LC-ωPBE-D3(BJ)/SMD//B3LYP-D4 run on the aqueous cleavage of the Si-Si bond of Si(OH)3-SiH3 (a cluster model of silicon) by NH3, 3 further explicit waters, etchant at 1 mol/L, associative path (remark: this method missed its lab check) finished: ΔG(separated reactants → reactant complex) at 25 °C = 13.3 kJ mol⁻¹, first transition-state free energy referenced to the reactants at infinite separation (silicon–nitrogen bond formation, 25 °C) = 53.4 kJ mol⁻¹, Gibbs energy change from the separated reactants to the first intermediate (adduct) at 25 °C = 47.2 kJ mol⁻¹, free energy of the second transition state (Si–Si bond breaking) with respect to the isolated reactants at 25 °C = 112.9 kJ mol⁻¹, ΔG(separated reactants → Int2) at 25 °C, with the bond cleaved and a new substituent on the central atom = 92.1 kJ mol⁻¹, free energy of the third activated complex (H transfer) relative to the sum of the individual reactant free energies at 25 °C = 90.9 kJ mol⁻¹
LC-ωPBE-D3(BJ)/SMD//B3LYP-D4 run on the aqueous cleavage of the Si-Si bond of SiH2(OH)-SiH3 (a cluster model of silicon) by F⁻, 3 further explicit waters, etchant at 1 mol/L, associative path (remark: this method missed its lab check) finished: ΔG(separated reactants → reactant complex) at 25 °C = 24.5 kJ mol⁻¹, first transition-state free energy referenced to the reactants at infinite separation (silicon–fluorine bond formation, 25 °C) = 55.0 kJ mol⁻¹, Gibbs energy change from the separated reactants to the first intermediate (adduct) at 25 °C = 37.2 kJ mol⁻¹, free energy of the second transition state (Si–Si bond breaking) with respect to the isolated reactants at 25 °C = 70.6 kJ mol⁻¹, ΔG(separated reactants → Int2) at 25 °C, with the bond cleaved and a new substituent on the central atom = 67.6 kJ mol⁻¹, product-complex free energy at 25 °C, referenced to the free reactants = -52.3 kJ mol⁻¹